Calculated properties

Calculations on a bilayer of α-In2Se3-type Al2Se3 (fourfold side down) with its upper layer shifted 5/12 of the cell's long diagonal from AbBcA AcCbA stacking (sites lettered from the bottom, anions in capitals, AbBcA BaAcB is at 1/3) with r2SCAN+rVV10 (remark: not checked against measurements; rough, as the gap is nearly or fully closed) yield an energy relative to AbBcA BaAcB stacking of 7.74 meV per unit cell, an interlayer spacing between the facing atomic planes of 3.406 Å and an electrostatic potential step (vacuum above minus below) of -3817.6 mV.